Computed values

Zr2CS MAX phase (P63/mmc)
functional: DFT-r2SCAN
DOS near EF (about ±0.2 eV): 0.206 states/eV per atom

10H-SiC (P3m1, trigonal), -1.2% axial strain in the [0001] direction
functional: DFT-PBEsol
average transverse strain: 0.125 %

tetragonal Fe₂CoNi (P4mm, tetragonal), +1.5% axial strain in the [110] direction
functional: DFT-PBEsol
net magnetization: 1.9 μB/atom

trigonal CuAl₅ (P3̄m1, trigonal), -3% axial strain in the [0001] direction
functional: DFT-PBEsol
cell volume per atom: 15 Å3/atom

rhombohedral ordered MgS₀.₈Se₀.₂ (R3m, rhombohedral)
functional: DFT-PBE
E_f: -1.4 eV/atom

hexagonal close-packed Ni
functional: PW91
DOS near EF (about ±0.2 eV): 2.069 states/eV per atom
spin polarisation near the Fermi level: -83.20 %
highest spin moment of any atom: 0.654 Bohr magnetons
measured: Ni (fcc, Fm-3m): ordered moment 0.6 μB (for Ni, 0 K, neutron diffraction)

hexagonal AlBN₂ (P6̄m2, hexagonal)
functional: r²SCAN+rVV10
cell volume per atom: 11 Å3/atom

rock-salt RbBr (Fm3̄m, cubic)
functional: DFT-r2SCAN
mass per unit volume: 3.303 g/cm^3
average nearest-neighbor distance: 3.464 Å
a: 6.928 Å
average distance from the Rb site to its 6 nearest neighbors: 3.464 Å
measured: density 3.35 g/cm³ (face-centred cubic), a = 6.889 Å (fcc, 298 K)

Sc2AlP3 (P-6m2)
functional: LDA (VWN)
DOS near EF (about ±0.2 eV): 0.194 states/eV per atom

tetragonal Mn₆RuPtN₂ (P4/mmm, tetragonal)
functional: SevenNet-l3i5 (machine-learned potential)
E_f: -0.2 eV/atom

tetragonal Pt₂Ni₃ (I4/mmm, tetragonal)
functional: DFT-PBE
E_f: 0.0 eV/atom

CuAu-ordered Ga2AsSb (P-4m2), +1% uniaxial strain along [001]
functional: DFT-PBEsol
cell volume per atom: 26 Å3/atom

monoclinic ordered Hf₀.₂₅Zr₀.₇₅O₂ (C2/m, monoclinic)
functional: DFT-r2SCAN
a: 11.91 Å
b-axis lattice constant: 3.590 Å
c lattice constant: 6.218 Å
mass per unit volume: 7.361 g/cm^3
average nearest-neighbor distance: 2.189 Å
β (conventional cell): 100.0 °

trigonal PbBi₂Sb₂Te₇ (P3m1, trigonal)
functional: DFT (LDA)
remark: doubtful: the gap is so narrow that the bands may be inverted
reciprocal of the direction-averaged inverse hole effective mass: 0.064 m_0

HfSnSe4, sheet, +2% uniaxial strain along a shortest lattice vector
functional: DFT (LDA)
work function: 6.2 eV

TlCoAsO4 (C2/c)
functional: DFT-r2SCAN
theoretical band gap on the k-point mesh, which may exceed the true gap (0 if below 0.1 eV): 1.66 eV